Simulation summary

Within MACE-MPA-0 (machine-learned potential), InCrO3 (space group R3c) (-1% biaxial strain in the (10-10) plane) is found to have a volume per atom of 11 Å3/atom.